First-principles data

ordered Ga₀.₅Al₀.₅Sb (P4̄m2, tetragonal), In replacing Al, ordered phase of the alloy; DD-RSH-CAM; shortest In–Sb bond length, q = 0 2.78 Å; off-center displacement of In (charge state 0) 0.01 Å